Simulation summary

DFT-LDA run on GeTa2 in I4/mmm, constrained to the Ta2Sn lattice finished: density of states within about 0.2 eV of the Fermi level = 0.509 states/eV per atom, mean Fermi velocity = 4.944 10⁵ m/s
r2SCAN+rVV10 run on S4Se2Ti3 in P3m1 finished: volume = 20.2 Å³ per atom
HLE17 run on As2BaHfO8 in C2/m finished: computed smallest direct gap = 4.360 eV
HSEsol+SOC run on InLu2O6Sn3 in C2/m, under biaxial strain of -2% in the (010) plane (remark: doubtful) finished: energy relative to the unstrained cell = 9.801 meV/atom
DFT (PBEsol) run on AgScSe2 in P-3m1, under 1 GPa finished: computed smallest direct gap = 0.920 eV
HSE06 hybrid DFT run on C3Ge2PbSi4 in Cm finished: energy of formation = 0.38 eV per atom
DFT (PBEsol) run on GeRu2W in P4/mmm finished: elastic constant C13 = 232.4 GPa, elastic constant C33 = 383.1 GPa, elastic constant C44 = 120.9 GPa, Drude plasma energy (mean over directions) = 6.353 eV, Drude plasma energy (in the basal plane) = 6.872 eV, Drude plasma energy (along c) = 5.160 eV
AM05 run on Ag2ZnGeSeTe3 in Cm (remark: doubtful: it includes the strain energy of another functional's geometry) finished: energy of formation = -0.15 eV per atom
HSE06 hybrid DFT run on calcite CCaO3, under biaxial strain of +0.75% in the (10-10) plane finished: computed smallest direct gap = 7.243 eV
HSE06 hybrid DFT run on CuMo3 in P2/m, constrained to the Mo3Ag lattice (remark: without LO-TO splitting) finished: top optical phonon = 210 cm⁻¹
r2SCAN+D4 run on AgK3O2Rb2Te in Pmm2 finished: lowest optical phonon at the zone centre (negative if imaginary) = 52.71 cm⁻¹, mean electronic relative permittivity = 3.223, long-wavelength refractive index (mean over directions) = 1.795
DFT (PBEsol) run on In7PSb6 in I-4m2 finished: energy of formation = -0.07 eV per atom
PET-OMat-S+D3(BJ) (machine-learned potential) run on HfSSe3Sn in P3m1 finished: bulk modulus = 39 GPa
MACE-MPA-0 (machine-learned potential) run on HfN3NbZr in P3m1 finished: shear modulus (Hill average) = 114.2 GPa, Young's modulus (Hill average) = 301.0 GPa, elastic constant C11 = 414.5 GPa, elastic constant C12 = 184.9 GPa, elastic constant C13 = 220.0 GPa, elastic constant C33 = 398.4 GPa
r2SCAN-L run on ordered Sn0.125Ge0.75Si0.125 in P3m1 finished: volume = 24.3 Å³ per atom
HSE06 hybrid DFT run on CaRhSi in P4/nmm finished: density of states within about 0.2 eV of the Fermi level = 0.401 states/eV per atom
r2SCAN meta-GGA run on CoZnZr in Imma finished: volume = 14.8 Å³ per atom
r2SCAN meta-GGA run on Sr3CaRh6Zn2 in R3m finished: computed band gap = 0.00 eV
MACE-MPA-0 (machine-learned potential) run on ordered CaTe0.2Se0.8 in Immm finished: lowest optical phonon at the zone centre (negative if imaginary) = 64.45 cm⁻¹
r2SCAN meta-GGA run on Li2HgSnTeSe3 in Cm finished: density = 5.210 g/cm³, mean distance to the nearest neighbour = 2.584 Å, lattice constant a = 8.651 Å, lattice constant b = 8.500 Å, lattice constant c = 7.403 Å, β of the conventional cell = 125.2 °
PET-OMat-S (machine-learned potential) run on AlHf2N MAX phase in P63/mmc finished: energy of formation = -1.11 eV per atom
r2SCAN meta-GGA run on Ac2O3 in P-3m1 finished: lowest optical phonon at the zone centre (negative if imaginary) = 79.55 cm⁻¹
HSE06+D3(BJ) run on ZrPtSSe3 in Pm, on the lattice of TiPtSSe3 finished: computed band gap = 0.18 eV
HSE06 hybrid DFT run on AuBa2InO4 in P4/mmm finished: computed smallest direct gap = 3.247 eV